First-principles data

Compound	Symmetry	Functional	Calculated onset above band gap [eV]	Onset of direct absorption at 10 per μm [eV]	Direct absorption at 589 nm [per μm]	Efficiency of an ideal solar cell 0.5 μm thick by direct absorption [%]
Tl₂PbI₂Br₂	#139	r2SCAN shifted to the HSE06 gap with spin–orbit coupling	0.00	2.75	3.5	29.1